When the Pd-Ru compound PdRu3 [Pm-3m] is calculated with r2SCAN+rVV10, the density of states within about 0.2 eV of the Fermi level is 1.115 states/eV per atom and the mean Fermi velocity is 5.377 10⁵ m/s.

When the (001) surface of AuBe [P213] (4.7 Å film) is calculated with PBEsol, the density of states within about 0.2 eV of the Fermi level is 0.378 states/eV per atom.

We ran PBEsol on the Ir-Co-Pt compound IrCo2Pt [I-4m2] and found that its density of states within about 0.2 eV of the Fermi level is 1.455 states/eV per atom, its mean Fermi velocity is 2.687 10⁵ m/s, its spin polarisation near the Fermi level is -6.51 % and its largest spin moment on one atom is 1.605 μB.

We ran r2SCAN on cobalt copper germanide (CoCuGe2) [Pmn2_1] and found that its density of states within about 0.2 eV of the Fermi level is 0.395 states/eV per atom.

We ran optB88-vdW on the (11-20) facet of zirconium titanium nitride (ZrTiN2) [R-3m] (9.4 Å thin film) (remark: doubtful) and found that its density of states within about 0.2 eV of the Fermi level is 0.359 states/eV per atom.

When the (100) facet of niobium tungsten silicide (NbWSi4) [C2/m] (16.1 Å thin film) is calculated with PBE, the density of states within about 0.2 eV of the Fermi level is 0.447 states/eV per atom.

We ran LDA on a (11-20) film of ScB2 (about 11 Å thick, with Zr for the outermost Sc) and found that its density of states within about 0.2 eV of the Fermi level is 0.418 states/eV per atom.

When the PtCoGeSi(110) surface [P4mm] (7.0 Å thin film) is calculated with LDA, the density of states within about 0.2 eV of the Fermi level is 0.657 states/eV per atom.

We ran PBE+D3(BJ) on InGaPSb [R3m] and found that its density of states within about 0.2 eV of the Fermi level is 0.152 states/eV per atom and its mean Fermi velocity is 3.638 10⁵ m/s.

When barium copper nickel arsenide (BaCuNiAs2) [I-4m2] is calculated with PBE, the density of states within about 0.2 eV of the Fermi level is 0.588 states/eV per atom.

We ran PBEsol on the eta2-AlCu(100) surface (15.7 Å thin film) and found that its density of states within about 0.2 eV of the Fermi level is 0.242 states/eV per atom.

We ran PBE on the (11-20) surface of CuSi2P3 [P3m1] (5.6 Å film) and found that its density of states within about 0.2 eV of the Fermi level is 0.460 states/eV per atom.